| formula | system | functional | remark | core-level Si 2p3/2 binding-energy shift (relative to Si bonded to 2 H and 2 N in gaseous SiH2(NEt2)2) [eV] |
|---|---|---|---|---|
| OH-terminated α-cristobalite SiO$_2$(101) bearing 4.9 single Si–OH groups per square nanometer | Si atom (in H4NSi; bonded to 2 H and N, and to O of the surface) of the adsorbed product of the step O-SiH2(NEt2)* + NH3 → O-SiH2(NH2)* + HNEt2 (earlier: SiH2(NEt2)2 binds at O-H and loses NEt2 as HNEt2), coverage 0.61 × 10¹⁴ cm⁻² | HSE06 ΔSCF on r²SCAN+rVV10 geometries | not checked against measurements; the product may have lower forms | 1.55 |